compound  symmetry  method  result
cubic BaSrIn  F4̄3m, #216  r²SCAN  formation energy -0.34 eV/atom
tetragonal TiRh₂Sn  I4/mmm, #139  r²SCAN  density of states within about 0.2 eV of the Fermi level 0.507 states/eV per atom; mean Fermi velocity 2.494 10⁵ m/s